When an In atom (bonded to 6 O at 2.10 to 2.47 Å) in amorphous In-Ga oxide (In:Ga = 1:1) (defect-free, quenched sample 1) is calculated with DFT-r2SCAN (remark: such values missed their lab check, which had only other elements; a learned potential made the glass; the sign means little, as η is near 1), the quadrupole coupling C_Q of ¹¹⁵In is 149 MHz and the field-gradient asymmetry η is 0.93.
When the metal with the most spin at an O vacancy (charge +1) in amorphous Ga-Zn oxide (Ga:Zn = 2:1) is calculated with HSE06 on r2SCAN geometries (remark: not checked against measurements; a learned potential made the glass; this method's Ga and In couplings were 30 to 70% too small in two measured radicals; the isotropic part lacks core polarization; such forms are almost never the stable ones; some sites may ionize in a larger cell), the isotropic ⁶⁹Ga hyperfine coupling (mean over 23 sites where that is Ga) is 2024 MHz, the isotropic ⁶⁹Ga hyperfine coupling (lowest of 23 sites where that is Ga) is 967 MHz, the isotropic ⁶⁹Ga hyperfine coupling (highest of 23 sites where that is Ga) is 3450 MHz, the scatter (1σ) of the isotropic ⁶⁹Ga hyperfine coupling (over 23 sites where that is Ga) is 785 MHz, the isotropic ⁶⁹Ga hyperfine coupling (mean over the 20 sites where it's bonded to 3 O) is 2116 MHz and the isotropic ⁶⁹Ga hyperfine coupling (mean over the 3 sites where it's bonded to 4 O) is 1411 MHz.
We ran harmonic transition-state theory on r2SCAN+rVV10//rev-vdW-DF2 on the Langmuir–Hinshelwood step H<sub>2</sub>* + Cl* → HCl* + H* on Ni/Si-terminated NiSi(111) (remark: the same calculation in rev-vdW-DF2 missed its lab check on barriers) and found that its log10 of the forward rate constant in s⁻¹ (200 °C, per site at unit coverages) is -3.4, its log10 of the forward rate constant in s⁻¹ (300 °C, per site at unit coverages) is -1.3, its log10 of the forward rate constant in s⁻¹ (400 °C, per site at unit coverages) is 0.1 and its log10 of the backward rate constant in s⁻¹ (300 °C, per site at unit coverages) is 7.8.
When a Zn atom (neighbours O at 1.96, 1.97, 1.99 and 2.06 Å; nearest metal Zn at 3.03 Å; 4.07 Å from the defect) at an O vacancy (charge +1; the missing O was bonded to 1 In, 1 Ga and 1 Zn; nearest metals In at 1.9 Å, Zn at 2.2 Å, Ga at 2.8 Å, Zn at 3.1 Å and Zn at 3.3 Å) in amorphous 1:1:4 indium-gallium-zinc oxide is calculated with DFT-r2SCAN (remark: not checked against measurements; a learned potential made the glass; it may ionize in a larger cell; the isotropic part lacks core polarization; this form is never the stable one in HSE06), the isotropic ⁶⁷Zn hyperfine coupling is 21.3 MHz, the principal ⁶⁷Zn hyperfine value (smallest in size) is 20.9 MHz, the principal ⁶⁷Zn hyperfine value (middle in size) is 21.0 MHz and the principal ⁶⁷Zn hyperfine value (largest in size) is 22.1 MHz.
We ran transition-state theory on r2SCAN+rVV10 on one Ar atom in bridged organosilica glass (SiCOH) with 25% CH<sub>2</sub> and 75% O bridges (simulated as Si<sub>32</sub>C<sub>16</sub>O<sub>48</sub>H<sub>32</sub>) (at the diffusion bottleneck of one supercell, ring containing 10 Si, 3 C and 7 O, centred 1.68 Å from the nearest atom of the undistorted network, closest approach Ar···H 2.31 Å) (remark: not checked against measurements; the glass is a bond-switching model; uncertain by an order of magnitude or more; a real film may be far more permeable) and found that its log10 of the permeability in mol/(m s Pa) (that cell's, dilute gas, 200 °C) is -25.8 and its log10 of the permeability in mol/(m s Pa) (that cell's, dilute gas, 400 °C) is -22.3.
When a lone Na atom on free-standing graphene with a N–O alternately co-doped double vacancy (4 rim atoms substituted) is calculated with r2SCAN+rVV10 (remark: not checked against measurements; leaving the opening costs more), the barrier to pass through the sheet from where it lands is 1.08 eV.
When the ligand transfer F* + AlCl2(CH3) → Cl* + AlFCl(CH3), which hands Cl to a top Ga atom (originally bonded to 3 F and 2 O) on fluorinated β-Ga<sub>2</sub>O<sub>3</sub> (010) surface with an F coverage of 11.6 nm⁻² (1.37 nm² supercell) is calculated with ωB97M-V//r2SCAN+rVV10 (remark: not checked against measurements; the surface is metastable, as it has a lower form), the adsorption energy before reaction (negative if bound) is -2.55 eV, the reaction energy (from the separated reactants to the separated products) is -0.63 eV, the reaction energy (from the separated reactants to the adsorbed products, before desorption) is -2.54 eV and the desorption energy of the gaseous product is 1.92 eV.
When Ge in place of one Si atom 4.5 Å below the Si-terminated hexagonal MoSi2(10-11) surface is calculated with rev-vdW-DF2, the height of Ge above the clean surface's top atoms is -4.52 Å, the displacement of Ge from the lattice site is 0.01 Å, the distance from Ge to the nearest Mo is 2.59 Å, the distance from Ge to the nearest Si is 2.60 Å, the Bader charge of Ge is -0.20 e and the largest displacement of a host atom is 0.06 Å.
When an In atom (bonded to 5 O at 2.05 to 2.22 Å) in a-InGaZnO<sub>4</sub> cooled at a rate of 270 × 10¹² K/s (sample 1, generated by quenching, no defect introduced) is calculated with DFT-r2SCAN (remark: such values missed their lab check, which had only other elements; a learned potential made the glass), the quadrupole coupling C_Q of ¹¹⁵In is -209 MHz and the field-gradient asymmetry η is 0.89.
We ran DFT-r2SCAN on interstitial hydrogen near the interface between amorphous HfO<sub>2</sub> and the underlying amorphous InGaZnO<sub>4</sub> (5.8 Å into the amorphous InGaZnO4 from interface 2, bonded to 1 O at charge +1, bonded to 1 O at charge -1, Fermi level at the VBM of amorphous InGaZnO4, against H2 molecules) (remark: one site in one model; the H stays a proton, with its electrons on the stack's own atoms; not checked against measurements) and found that its formation energy (charge -1) is 2.51 eV.
We ran DFT-r2SCAN on Ag hopping between interstitial positions in 3C-SiC (path: the lowest for long-range travel, charge +1) (remark: not checked against measurements) and found that its migration barrier is 1.03 eV.
When the loss of one H atom from adsorbed CH<sub>3</sub>N to the Al/Ir-terminated IrAl(110) surface, leaving CH<sub>2</sub>N* and H* is calculated with harmonic transition-state theory on RPBE//rev-vdW-DF2, the log10 of the forward rate constant in s⁻¹ (200 °C) is 4.5, the log10 of the forward rate constant in s⁻¹ (300 °C) is 6.0, the log10 of the forward rate constant in s⁻¹ (400 °C) is 7.0 and the log10 of the backward rate constant in s⁻¹ (300 °C, per site at unit coverages) is 3.3.